Calculated properties

crystal & space group & system & theory & remark & result \\
\hline
the reaction O3* → O2* + O* on Ru(10-15) & - & - & RPBE//rev-vdW-DF2 & it probably has a faster way to split; no saddle, as the path falls straight to the products; further bonds break past the saddle & barrier along the proposed path, relative to the adsorbed reactant 0.33 eV; apparent barrier along the proposed path, referenced to the gas-phase reactant -3.00 eV \\
Hf(NEt2)4 adsorbed on amorphous SiO2 with 4.1 OH per nm² & - & coverage 0.34 per nm², intact & r2SCAN+rVV10 & one small patch, and a learned potential made the glass; the surface is metastable, as it has a lower form; at best metastable, as a reacted form is lower in r2SCAN+rVV10 & shortest O-H···N hydrogen bond length, from surface H to acceptor N 1.62 Å; largest change in hafnium-nitrogen bond length on adsorption 0.059 Å; largest change in carbon-nitrogen bond length on adsorption 0.027 Å; largest-magnitude change in C-C bond length on adsorption (signed) -0.011 Å \\
hydroxylated monoclinic HfO2(-111), with 2.3 terminal OH and 2.3 bridging OH per nm² & - & F atom (bonded to Xe, and to Hf of the surface) of intact adsorbed XeF2, coverage 0.76 per nm² & HSE06 ΔSCF on r2SCAN+rVV10 geometries & not checked against measurements; at best metastable, as a reacted form is lower; less sure, as electrons probably drifted into a level that the hole pulls down & F 1s CLS vs. Xe-bonded F in gas-phase XeF$_{2}$ -0.63 eV \\
the gas-phase silylation AlH(CH3)2 + Si2Cl6 → AlH(SiCl3)(CH3) + SiCl3CH3 & - & - & ωB97M-V//ωB97X-D3(BJ) & - & transmission coefficient κ (Eckart tunneling, highest TS, 100 °C) 1; transmission coefficient κ (Eckart tunneling, highest TS, 200 °C) 1; transmission coefficient κ (Eckart tunneling, highest TS, 300 °C) 1; transmission coefficient κ (Eckart tunneling, highest TS, 400 °C) 1 \\
Hf$_{5}$Rh$_{2}$In$_{4}$ intermetallic & Pbam & r2SCAN-optimized geometry with lattice parameters c < a < b & LAK + Boltzmann transport with a constant mean free path & not checked against measurements & transverse ordinary magnetoresistance Δρ/ρ$_{0}$ (three-axis mean, B × mean free path = 100 T·nm) 4.3 %; transverse ordinary magnetoresistance Δρ/ρ$_{0}$ (three-axis mean, B × mean free path = 1000 T·nm) 99 %; orbital Δρ/ρ (B ∥ I, three-axis average, Bℓ = 100 T nm) 1.4 %; orbital Δρ/ρ (B ∥ I, three-axis average, Bℓ = 1000 T nm) 17 % \\
amorphous phase of In-Ga-Zn-O with 2:3:1 cation stoichiometry & - & O atom (bonded to 1 In, 1 Ga and 1 Zn; to 1 In, 2 Ga and 1 Zn without the defect; 3.50 Å from the defect) at interstitial H (charge -1; as a hydroxyl; nearest metals Ga at 2.5 Å, Ga at 2.6 Å, Ga at 2.6 Å, In at 2.9 Å and In at 2.9 Å) & r²SCAN & not checked against measurements; a learned potential made the glass; it may ionize in a larger cell; metals trap two of the electrons, and in HSE06 such forms are almost never as stable as charge +1; without the cell's charged background, about 0.2 eV higher per unit of positive charge; with the core hole its sign may differ & initial-state O 1s binding energy relative to the average for oxygen in the defect-free film -0.07 eV; O 1s binding energy shift in the initial-state approximation, relative to the same atom without the defect -0.46 eV \\
indium gallium zinc oxide (InGaZnO$_{4}$) & P2/m & S replacing O (SO), cation-ordered structure, O site coordinated by 3 In + 1 Zn (mean distance 2.12 Å), total magnetic moment 0 μB for q = +4 and 1 μB for q = +3 & r2SCAN + one-dimensional multiphonon theory with HSE06 coupling & it has rearranged away from the named sites; one charge is never the lowest (negative U); an unsure charge correction; one vibration describes it poorly; from an extrapolated curve; other routes probably dominate; such values missed their lab check badly, and real capture can be far faster & electron capture cross-section σ$_{n}$ at 300 K via direct multiphonon emission, defect charge q = +4 before capture 3.5e-16 cm² \\
aqueous cleavage of the Si-O bond of SiF2-O in the ring SiF2O(SiH2O)3 (a cluster model of SiO2) by OH⁻ & - & explicit solvation by 3 further H2O, 1 mol dm⁻³ etchant, by an associative mechanism & ωB97M-V/SMD//B3LYP-D4 & this method missed its lab check; the change with temperature is unreliable & activation free energy at 80 °C (largest rise from the reactants or any earlier minimum) 66.7 kJ/mol; lg(k/s⁻¹) per bond from Eyring theory at 80 °C and c(etchant) = 1 mol/L 3.0 \\
amorphous Si$_{3}$N$_{4}$ film surface with NH$_{2}$ and NH site densities of 4.3 and 4.3 nm⁻², respectively & - & reaction N-H* + SiPh(OMe)3 → N-SiPh(OMe)2* + MeOH (SiPh(OMe)3 = trimethoxy(phenyl)silane), lateral cell area 1.16 nm², under 10 Pa of gas & transition-state theory on ωB97M-V//r2SCAN+rVV10 & r2SCAN+rVV10 missed its lab check on sticking probabilities; its edge-sharing tetrahedra may be unusually reactive; one patch of a glass that a learned potential made; the adsorbed and transition states count from slightly different forms of the surface; the slab has a lower form & Arrhenius activation energy of the surface reaction starting from the adsorbed state at 250 °C 1.32 eV; log10(k/s⁻¹) from the adsorbed state at 250 °C -1.9 \\
Cu & Fm-3m & in shear on (001) along [110], other stresses relaxed & GGA-PBEsol & - & τ$_{true}$(γ = 1.4%) 1.29 GPa; τ$_{true}$(γ = 3.5%) 3.17 GPa; τ$_{true}$(γ = 7%) 5.94 GPa; τ$_{true}$(γ = 10.5%) 8.06 GPa; τ$_{true}$(γ = 14%) 9.46 GPa \\
otherwise H-covered Si(001)-2×1 & - & reaction Cl* + H* → HCl(g) (recombinative desorption) at facing atoms of two dimer rows (Si-Cl and Ge-H), 2.36 nm² cell & HSE06-D3(BJ)//r2SCAN+rVV10 & not checked against measurements; a state with two lone dangling bonds may have a lower, spin-polarized form & reaction energy ΔE$_{r}$ to the isolated products 2.91 eV \\
2Ga+1Al-backed N dangling-bond trap near Si$_{3}$N$_{4}$ on polar-face Al$_{0.25}$Ga$_{0.75}$N & - & 0.9 Å into the Al0.25Ga0.75N from interface 2, the N face, (000-1), of Al0.25Ga0.75N against Si3N4, total charge 0, reaction: N• + H2 → N-H + H & HSE & one path at one site in one model; the released atom ends up bonded, not free; an end point may not be fully relaxed; more than one step, with one saddle converged; not checked against measurements & apparent reaction barrier measured from the isolated neutral dangling bond and gaseous H$_{2}$ 0.43 eV \\
h-BN & P6$_{3}$/mmc & N monovacancy next to a H interstitial (V$_\text{N}$–H$_\text{i}$), at the measured lattice, charge -1, spin 1/2, about Cs symmetry, nucleus: N with 3 B at 1.45 to 1.58 Å, 1.58 Å from the atom with the most spin, mean of 2 alike & r2SCAN on HSE06 geometries & in a test radical the isotropic part was over 25% off the all-electron value & ¹⁴N Fermi contact hyperfine constant -1.68 MHz; nitrogen-14 anisotropic hyperfine parameter (A∥ − a)/2 0.29 MHz \\
amorphous phase of In-Ga-Zn-O with 2:1:1 cation stoichiometry & - & Ga atom (bonded to 5 O; 3.89 Å from the defect) at an O vacancy holding two H (charge 0; as two H on metals; the missing O was bonded to 3 In and 1 Zn; nearest metals In at 2.0 Å, In at 2.2 Å, In at 2.3 Å, Zn at 3.1 Å and Ga at 3.6 Å) & r²SCAN & such values missed their lab check; a learned potential made the glass & C_Q (e²qQ/h) of ⁷¹Ga 18.4 MHz; η (EFG) 0.16 \\
Al(111) with a terrace H density of 0.9 per nm² & - & etch step *AlH + *H → AlH2(g) (the Al is an adatom, and takes H from the terrace), surface unit cell of 1.10 nm² & rev-vdW-DF2//r2SCAN+rVV10 & not checked against measurements; the initial surface has a lower form; the open-shell product is less sure & overall reaction energy to the desorbed products 1.79 eV \\
substitutional F at the O site in a-InGaZnO with In:Ga:Zn = 1:3:2 & - & O site with d(O–Ga) = 1.84 Å, d(O–Zn) = 1.88 Å, d(O–In) = 2.22 Å in the defect-free cell & r²SCAN & a learned potential made the glass; not checked against measurements; one site in one model & (+/-) defect level below the bottom of the conduction band -0.63 eV \\
clean Mo(110) & - & bis(cyclopentadienyl)dihydridomolybdenum adsorbed on a full inhibitor layer of bis(dimethylamino)dimethylsilane (bound by SiMe2(NMe2)2 → SiC6H17N2* + ½ H2; 2.0 per nm²), less one molecule per cell,, 1.54 nm² surface unit cell & transition-state theory on optB88-vdW//r2SCAN+rVV10 & not checked against measurements; with estimated vibrations & Arrhenius E$_{a}$ for molecular desorption at 250 °C 2.25 eV; log10 of the first-order rate constant for molecular desorption in s⁻¹ at 150 °C -8.4; log10 of the first-order rate constant for molecular desorption in s⁻¹ at 250 °C -3.2; log10 of the first-order rate constant for molecular desorption in s⁻¹ at 350 °C 0.3 \\
amorphous In-Ga oxide (In:Ga = 1:2) & - & Ga atom (bonded to 5 O; to 6 O without the defect; 3.67 Å from the defect) at an O vacancy (charge +2; the missing O was bonded to 2 In and 1 Ga; nearest metals Ga at 2.1 Å, In at 2.4 Å, In at 2.7 Å, Ga at 3.0 Å and Ga at 3.4 Å) & LAK on r2SCAN geometries & such values missed their lab check; a learned potential made the glass & C_Q (e²qQ/h) of ⁷¹Ga -22.8 MHz \\
one Co adatom on Si(111):F (one F on each surface Si) & - & - & HSE06//r2SCAN+rVV10 & the same calculation in r2SCAN+rVV10 missed its lab check on barriers; the adatom is metastable, as it's lower once it enters or rearranges the surface; it may sink or react before it hops; it lies within the top layers, so is no ordinary adatom; the program warned about an electronic state; an idealized termination & hopping diffusion barrier E$_{hop}$ along the lowest-barrier direction 1.037 eV \\
amorphous phase of In-Ga-Zn-O with 1:2:1 cation stoichiometry & - & 20 O atoms (those within 4 Å of the defect) at an O vacancy holding two H (charge 0; as two H on metals; the missing O was bonded to 1 Ga and 3 Zn; nearest metals Zn at 1.7 Å, Zn at 1.9 Å, Zn at 1.9 Å, Ga at 2.4 Å and In at 3.5 Å) & r²SCAN & not checked against measurements; a learned potential made the glass; includes a lasting rearrangement of the glass & average initial-state O 1s core-level binding energy shift relative to the same atoms in the defect-free structure 0.08 eV \\
polar orthorhombic ZrO$_{2}$ whose cation sites are 3.12% Al and 3.12% Ga, with 1.56% of the O sites vacant to compensate & - & σ = 0, single SQS configuration, Zr$_{30}$AlGaO$_{63}$ & r2SCAN+rVV10 & not checked against measurements & lattice parameter a 5.260 Å; b 5.047 Å; c 5.074 Å \\
freestanding (112)-oriented tetragonal ZrO$_{2}$ (P42/nmc) thin film with a thickness of 8 cation layers & - & indexed with a = 3.6 Å, b = 3.6 Å, c = 5.2 Å, coverage of 5 H$_{2}$O per 37 Å² on each surface & r2SCAN+rVV10 & not checked against measurements; it may have no barrier to the lower form; only metastable & surface stress along the 5.08 Å cell edge (tensile positive) 0.12 N/m; surface stress perpendicular to the 5.08 Å cell edge (tensile positive) -0.32 N/m; shear surface stress abs(f$_{12}$) (axis 1 along the 5.08 Å lattice vector) 0.11 N/m \\
3-atom Al cluster on TiN(111) capped by 1 ML O occupying the N sites of the following layer & - & energetically preferred flat adsorption geometry & r2SCAN+rVV10 & an idealized termination & shortest intracluster Al–Al distance 2.89 Å; shortest adsorbate–O(surface) distance 1.82 Å; sum of the Bader charges of the cluster atoms 4.36 e; Hirshfeld net spin population N↑ − N↓ of the cluster 0.0 μB; cluster–support adhesion energy, E$_{adh}$ (gas-phase cluster fixed in the adsorbed geometry as reference, positive for binding) 7.26 eV \\
Rh & Fm-3m & Cr on Rh's site & RPBE + defect scattering theory & it's magnetic in only some functionals & residual resistivity increase per at.% of defects, dilute limit 1.41 μΩ cm per at.% \\
Al$_{0.75}$Sc$_{0.25}$N:Y (8.33 cat%), layered hexagonal structure with the layers fixed flat & - & epitaxially strained to the (0001) plane of the wurtzite phase at -2% biaxial strain, single Al$_{32}$Sc$_{12}$Y$_{4}$N$_{48}$ SQS & HSE06 on r2SCAN+rVV10 geometries & not checked against measurements & energy difference from the wurtzite film, E − E$_{film}$(wurtzite) 412.4 meV per formula unit \\
free-standing 2H-MoTe$_{2}$ ML with Nb at one Mo site and an H atom adsorbed beside it & - & - & dielectric-dependent range-separated hybrid r2SCAN & - & stable charge state at midgap Fermi level 0.00 e; highest accessible stable charge state q 1 e; stable charge state, min. 0.00 e \\
amorphous Al2O3 with 7.2 OH per nm² & - & etch step HCl(g) → Cl (held as an anion, near the surface but with no covalent bond to it) + H (on 1 OH) (HCl splitting its H-Cl bond, starting over Al and O), 1.11 nm² cell & RPBE//r2SCAN+rVV10 & not checked against measurements; one patch of a glass that a learned potential made; the surface is metastable, as it has a lower form & adsorption energy before reaction (negative if bound) -0.09 eV; ΔE$_{rxn}$ (separated reactants → product) -0.51 eV \\
the reaction SiICH2CHCH2* → CH2CHCH2* + SiI* on Ni/Si-terminated NiSi(111) & - & - & harmonic transition-state theory on RPBE//rev-vdW-DF2 & - & log10 of the backward rate constant in site⁻¹ s⁻¹ at 300 °C and unit coverages -0.4 \\
magnesium oxide (MgO) & - & Cr replacing Mg (CrMg), most stable geometry for each charge state & r²SCAN & the supercell may bias an open shell's anisotropy; not checked against measurements & diagonal component of the isotropic elastic dipole tensor, P$_{11}$ = P$_{22}$ = P$_{33}$ (charge state +1, E$_{F}$ at VBM, positive for lattice expansion) -0.8 eV \\
the gas-phase reaction [CaEt2]2 → 2 CaEt2 & - & - & CCSD(T)//PBE0-D3(BJ) & not checked against measurements & dissociation enthalpy ΔH at 298 K 260.0 kJ/mol \\